Calculated properties

Formula & Space group & Case & Functional & Remark & Result \\
\hline
GaGeTi2 & P4/mmm & - & LDA & - & ρ_calc 6.74 g/cm^3; formation energy ΔEcp relative to the most competing phases 139 meV per atom; total density of states (TDOS) at EF 0.56 per eV per atom \\
In13LiNi6 & I-4m2 & - & r²SCAN & - & enthalpy of formation -0.17 eV per atom \\
Nd8O9Se3 & C2/m & - & HSE06 & 4f levels left out & calculated band-gap energy 3.28 eV \\
As2CuO6 & C2/m & - & r²SCAN & - & total magnetic moment per atom 0.00 μB per atom \\
Li11RbS16Sb3Ta & P-1 & - & r2SCAN+rVV10 & - & calculated minimum direct energy gap 2.60 eV \\
Ba4CsO4 & Cmcm & - & r2SCAN+rVV10 & - & average volume per atom 30.8 Å³ per atom \\
K24Mo11O45 & P1 & - & HSE06 & - & calculated band-gap energy 1.66 eV \\
As2BeSi3 & Cmc21 & start: r²SCAN & G0W0 from r2SCAN & - & minimum direct G0W0 band gap (r2SCAN starting point) 1.58 eV; G₀W₀/r²SCAN gap difference Eg(direct) − Eg(fundamental) 0.03 eV \\
AlMoRe2(210) surface & Fm-3m & - & r²SCAN & - & surface formation energy 3.08 J/m² \\
C2CaNiO6(10-14) surface & R-3 & - & r2SCAN+U+rVV10 & - & surface formation energy 0.71 J/m² \\
AcLaO3 & P3m1 & - & r2SCAN+rVV10 & - & average volume per atom 17.2 Å³ per atom \\
Cs2Li2SiO4 & P-1 & - & HSE06 & - & calculated minimum direct energy gap 5.69 eV; calculated Eg^SOC 5.53 eV \\